[r2SCAN] Ba3NiO4 [R-3c], As substituting for Ni, 1 in 4: net μ_spin per cell = 5 μB, highest spin moment of any atom = 1.305 μB
[r2SCAN+D3(BJ)-ATM] InAl3PAs3 [P3m1], neutral As vacancy (site 4 of 6), 48-atom cell (remark: doubtful): net μ_spin per cell = 0.333 μB, highest spin moment of any atom = 0.044 μB
[PBEsol+U] monoclinic CaMnGe2O7 [C2, no. 5], Cl replacing O (Cl_O) (site 2 of 4), 1 in 21: net μ_spin per cell = 10 μB, highest spin moment of any atom = 3.816 μB
[PBEsol+SOC] Mn2CuAs2O8 [P-1], neutral H interstitial, 26-atom cell: net μ_spin per cell = 19 μB, highest spin moment of any atom = 4.429 μB, maximum absolute local orbital moment = 0.058 μB